Calculated properties

Crystal  Case  Theory  Remark  Core-level O 1s binding-energy shift (relative to its element's mean in the defect-free film) [eV]
a-InGaZnO4 obtained at a quenching rate of 270 K ps⁻¹  O atom (neighbours Ga at 1.88 Å (which has 4 O), Ga at 1.89 Å (4 O), Ga at 2.01 Å (4 O); 2.16 Å from the defect) at an O vacancy holding one H (charge +1; as H on metal; the missing O was bonded to 2 In and 2 Ga; nearest metals Ga at 1.8 Å, In at 2.1 Å, Ga at 2.3 Å, In at 2.5 Å and In at 3.6 Å)  HSE06 ΔSCF on r²SCAN geometries  not checked against measurements; a learned potential made the glass; without the cell's charged background, about 0.2 eV higher per unit of positive charge  0.76